Computed values

compound & space group & functional & result \\
\hline
ScNb4Ru5 & P4/mmm, no. 123 & r²SCAN & nearest neighbours (Nb–Ru) 2.70 Å; nearest neighbours (Sc–Ru) 2.80 Å \\
NdPtSb & P63mc, no. 186 & r²SCAN & nearest neighbours (Pt–Sb) 2.65 Å; nearest neighbours (Nd–Pt) 3.14 Å \\
Cs2Hg3I8 & Cm, no. 8 & r²SCAN+rVV10 & nearest neighbours (Hg–I) 2.71 Å; nearest neighbours (Cs–I) 3.85 Å \\
Rh5CuIn6 & P2/m, no. 10 & r²SCAN & nearest neighbours (Rh–In) 2.75 Å; nearest neighbours (Cu–In) 2.78 Å \\
MgNiPd6 & P4/mmm & r²SCAN & nearest neighbours (Ni–Pd) 2.70 Å; nearest neighbours (Pd–Pd) 2.70 Å; nearest neighbours (Mg–Pd) 2.74 Å \\
Ba4CaCu2Fe4F28 & C2, no. 5 & r²SCAN+U & nearest neighbours (Cu–F) 1.76 Å; nearest neighbours (Fe–F) 1.83 Å; nearest neighbours (Ca–F) 2.27 Å; nearest neighbours (Ba–F) 2.53 Å \\
Zr2Sb & Pnma, no. 62 & r²SCAN & nearest neighbours (Zr–Sb) 2.87 Å \\
Cu4Ag3 & C2/m, no. 12 & r²SCAN & nearest neighbours (Cu–Cu) 2.46 Å; nearest neighbours (Cu–Ag) 2.69 Å \\